DFT (PBEsol) gives Hf3TiO8 in Pmmm, No. 47 a theoretical band gap of 1.64 eV. DFT (PBE) gives SrMnO3 in C2221 (-1.5% biaxial strain in the (001) plane) (remark: not the ground state) a net moment of 0.60 μB per atom. DFT (PBE) predicts that rock-salt ScN (biaxial ε∥ = +2%, (001) plane) has a lowest optical phonon at the zone centre (negative if imaginary) of 214.5 cm⁻¹. DFT (PBE) gives Sr2HfTiO6 in Fm-3m, No. 225 (biaxial ε∥ = +2.4%, (111) plane) (remark: doubtful) an energy relative to the unstrained cell of 14.07 meV/atom. r2SCAN meta-GGA predicts that Sr2Ca2Bi2O in Imm2, No. 44 has a bulk modulus of 39 GPa. MACE-MPA-0 (machine-learned potential) gives Zn8S7Se in P3m1 (at 20 GPa) a volume of 17.2 Å³ per atom. DFT (PBE) predicts that Hf2Ta3C5 in C2/m, No. 12 has a shortest distance from Hf to its first shell of neighbours of 2.276 Å and a longest distance from Hf to its first shell of neighbours of 2.304 Å. PET-OMat-S (machine-learned potential) gives Pb5S2Se3 in R-3m, No. 166 an energy of formation of -0.56 eV per atom. DFT (PBEsol) gives CsSrI3 in Pm-3m a mean electron mass of 0.33 electron masses. r2SCAN meta-GGA predicts that Nb2CN in P4/mmm, No. 123 (biaxial ε∥ = -1%, (001) plane) has a volume of 10.8 Å³ per atom. PET-OMat-S (machine-learned potential) gives LuPt5 in P6/mmm, No. 191 a shear modulus (Hill average) of 69.81 GPa, a Young's modulus (Hill average) of 186.2 GPa, an elastic constant C11 of 271.3 GPa, an elastic constant C12 of 154.6 GPa, an elastic constant C13 of 121.2 GPa and an elastic constant C33 of 342.2 GPa. PBE+D3(BJ) predicts that hexagonal HgO has an energy of formation of -0.34 eV per atom. In experiments on it, the formation enthalpy is -90.5 kJ/mol (yellow, hexagonal). DFT (PBE) gives Ir11Ni in P-6m2 (at 4 GPa) a lattice constant a of 2.725 Å, a lattice constant c of 26.37 Å, a density of 21.27 g/cm³, a mean distance to the nearest neighbour of 2.687 Å, a shortest distance from Ir to its first shell of neighbours of 2.582 Å and a longest distance from Ir to its first shell of neighbours of 2.734 Å. r2SCAN+D3(BJ) gives NbHfS4 in P-3m1, No. 164 an energy of formation of -1.54 eV per atom. DFT (PBE) gives GeSi4C4Sn in P3m1, No. 156 (biaxial ε∥ = +1.6%, (11-20) plane) a density of states within about 0.2 eV of the Fermi level of 0.148 states/eV per atom, an energy relative to the unstrained cell of 6.913 meV/atom and a mean in-plane stress, positive in tension of 5.252 GPa. PET-OMat-S (machine-learned potential) gives Hf2ZrV2O10 in R3m, No. 160 a lowest optical phonon at the zone centre (negative if imaginary) of 84.09 cm⁻¹.